DFT results

We ran transition-state theory on RPBE//r2SCAN+rVV10 on the etch step (*N)2(*NH)GeF + H2O(g) → (*N)2GeF(OH)···*NH2 (H2O adding across the Ge-N back bond (to *NH); Ge in place of the reacting Si atom) on (0001) face of beta-Si3N4 carrying 6.0 NH2 and 6.0 NH groups per square nanometer (periodic slab with a lateral area of 1.50 nm²) (remark: r2SCAN+rVV10 missed its lab check on barriers) and found that its common logarithm of the rate in s⁻¹ per empty site for crossing the barrier from the gas at 1 Torr and 25 °C is -24.9, its common logarithm of the rate in s⁻¹ per empty site for crossing the barrier from the gas at 1 Torr and 250 °C is -13.5, its common logarithm of the rate in s⁻¹ per empty site for crossing the barrier from the gas at 1 Torr and 600 °C is -7.4 and its log10 of the elementary-step rate constant in s⁻¹ from the adsorbed state at T = 25 °C is -17.5. We ran transition-state theory on rev-vdW-DF2//r2SCAN+rVV10 on the etch step (*Si)2CF2 + HF(g) → (*Si)CHF2 + *SiF (HF breaking the C-Si back bond; once the site has reacted with 1 F2; C in place of the reacting Si atom) on Si(100)-(2×1):F with one F per dimer atom (periodic slab with a lateral area of 1.18 nm²) (remark: r2SCAN+rVV10 missed its lab check on barriers) and found that its common logarithm of the rate in s⁻¹ per empty site for crossing the barrier from the gas at 1 Torr and 25 °C is -24.7, its common logarithm of the rate in s⁻¹ per empty site for crossing the barrier from the gas at 1 Torr and 250 °C is -12.8, its common logarithm of the rate in s⁻¹ per empty site for crossing the barrier from the gas at 1 Torr and 600 °C is -6.3, its log10 of the elementary-step rate constant in s⁻¹ from the adsorbed state at T = 25 °C is -18.9 and its log10 of the elementary-step rate constant in s⁻¹ from the adsorbed state at T = 250 °C is -5.5. When the etch step (*O)2HfF2 + HCl(g) → (*O)HfClF2···*OH (HCl adding across the Hf-O back bond; once the site has reacted with 1 HF; Hf in place of the reacting Si atom; the site also has a dative bond to *OH) on α-cristobalite SiO2(101) with 4.9 single silanols per nm² (1.63 nm² cell) is calculated with transition-state theory on rev-vdW-DF2//r2SCAN+rVV10 (remark: r2SCAN+rVV10 missed its lab check on barriers), the common logarithm of the rate in s⁻¹ per empty site for crossing the barrier from the gas at 1 Torr and 250 °C is 4.4, the common logarithm of the rate in s⁻¹ per empty site for crossing the barrier from the gas at 1 Torr and 600 °C is 3.8, the log10 of the elementary-step rate constant in s⁻¹ from the adsorbed state at T = 25 °C is 10.1, the log10 of the elementary-step rate constant in s⁻¹ from the adsorbed state at T = 250 °C is 11.1 and the log10 of the elementary-step rate constant in s⁻¹ from the adsorbed state at T = 600 °C is 11.6. We ran transition-state theory on RPBE//r2SCAN+rVV10 on the etch step (*Ge)3GeH + H2O(g) → (*Ge)2GeH(OH) + *GeH (H2O breaking the Ge-Ge back bond) on Ge(111) with a monolayer of H (one on each outermost Ge atom) (periodic slab with a lateral area of 1.25 nm²) (remark: r2SCAN+rVV10 missed its lab check on barriers) and found that its common logarithm of the rate in s⁻¹ per empty site for crossing the barrier from the gas at 1 Torr and 25 °C is -35.0, its common logarithm of the rate in s⁻¹ per empty site for crossing the barrier from the gas at 1 Torr and 250 °C is -18.9 and its common logarithm of the rate in s⁻¹ per empty site for crossing the barrier from the gas at 1 Torr and 600 °C is -10.1. We ran transition-state theory on RPBE//r2SCAN+rVV10 on the reaction SiH2Cl2(g) → SiHCl2* + H* (dissociative adsorption; SiHCl2 goes to the Ge atom and H to the Si atom) at neighbouring atoms of two dimers in one row (bare Si and bare Ge) on bare silicon (001) wafer surface, 2×1 reconstructed (2.36 nm² slab cell) (remark: r2SCAN+rVV10 missed its lab check on barriers; the path was followed in a higher electronic state) and found that its lg(r/s⁻¹) per free surface site, gas → TS, 1 Torr, 400 °C is -3.7, its lg(r/s⁻¹) per free surface site, gas → TS, 1 Torr, 600 °C is -2.5, its lg(r/s⁻¹) per free surface site, gas → TS, 1 Torr, 800 °C is -1.7 and its lg(r/s⁻¹) per free surface site, gas → TS, 1 Torr, 1000 °C is -1.2.